r2SCAN predicts that Rb2Ir3O8 [C2/m] has a shear modulus of elasticity of 27 GPa and a Young's modulus E of 72 GPa.

HSE06 gives AlGe [P-1] a calculated band gap E_g of 0.00 eV.

r2SCAN gives a neutral N vacancy in SiB2N3 [P-6] a net moment change per monovacancy (ΔM_vac) of 1 μ_B.

r2SCAN+U+rVV10 predicts that the Cs2Sc2Ti3O10(100) surface [C2/c] has an IP of 2.70 eV.

r2SCAN predicts that KIr8Ga6Bi2 [P4/mmm] has a mean specific surface energy of the Wulff polyhedron of 0.46 J m⁻², an area fraction of the dominant facet family in the Wulff shape of 75 %, a degree of flatness of the equilibrium particle shape of 6.29, an elongation of the equilibrium crystal habit of 1, a sphericity (Wulff construction) of 0.56 and an E_f of a 5 nm nanoparticle of -0.246 eV per atom.

a learned potential, on a structure that the potential relaxed and DFT didn't gives Mg4Zr5 [P63/mmc] a volume of the MLFF-optimized structure without DFT optimization of 22.36 Å^3/atom, an energy of formation ΔE_f from a machine-learned interatomic potential at the geometry optimized with that potential rather than DFT of 0.051 eV per atom and a machine-learned force field energy above the hull of competing phases (MLFF-optimised geometry, not optimised by DFT) of 57 meV/atom.

r2SCAN+rVV10 gives AlAsO4 [R-3] a m_e* of 0.47 mₑ.

r2SCAN gives Al3O4(OH) [P-1] a shear modulus of elasticity of 130 GPa and a Young's modulus E of 320 GPa.